Computed values

| Compound | Symmetry | System | Theory | Specific surface energy [J/m^2] |
|---|---|---|---|---|
| epsilon-dititanium nitride | - | (100) surface, 9.9 Å film | PET-MAD-S 1.6 (machine-learned potential) | 2.94 |
| Ga$_4$AlN$_5$ | I$\bar{4}$, No. 82 | (100) surface, 7.1 Å film | PET-MAD-S 1.6 (machine-learned potential) | 3.71 |